First-principles data

formula	symmetry	system	method	remark	specific surface energy [J/m^2]
Pd3Zn	Pm-3m	(100) surface	r2SCAN meta-GGA	-	1.55
Sc6MgRu5	Immm	(001) facet	r2SCAN meta-GGA	-	1.81
Zr2Ni6Cu	C2/m	(20-1) facet, NSP calculation	r2SCAN meta-GGA	-	2.21
Ce2O2Te	I4/mmm	(105) facet	r2SCAN meta-GGA	-	0.72
Pt3Si	Pnma	(021) surface	r2SCAN meta-GGA	-	1.63
SrNi2Ge	P6_3/mmc	(11-24) facet, NSP calculation	r2SCAN meta-GGA	-	1.17
Cu2Ta4O11	C2/c	(110) facet	r2SCAN meta-GGA	-	1.19
CaPd4Si2	P4_2/mnm	(110) facet	r2SCAN meta-GGA	-	1.42
PbTi2O6	Pbcn	(021) surface	r²SCAN+rVV10	-	1.33
Cu2MgSiSe4	I-42m	(001) surface	r2SCAN meta-GGA	may be polar	1.12
HfAu3	Pmmn	(021) surface	r2SCAN meta-GGA	-	1.18
BaWTeO5F2	P21/c	(110) surface	r2SCAN meta-GGA	perhaps lowered by a distortion	0.43
BaLa3MgAlO8	Amm2	(111) facet	r2SCAN meta-GGA	-	1.03
Ta2NiAs	P2_1/m	(100) facet, NSP calculation	r2SCAN meta-GGA	-	1.87
TiMoN2	Pmmn	(111) surface	r2SCAN meta-GGA	-	2.23
Sr8Pd23AuO32	I-4m2	(101) facet	r2SCAN meta-GGA	-	1.64